Simulation summary

Task: estimate the r2SCAN+rVV10 result for Y4PtPTe2 in P2/m, #10.
Answer: formation energy per atom -1.6 eV atom⁻¹